First-principles data

Task: estimate the r2SCAN meta-GGA result for TiTaAuC [R3m].
Answer: wavelength of the reflectance dip 520 nm and reflectance at the local minimum of the reflection spectrum 43 %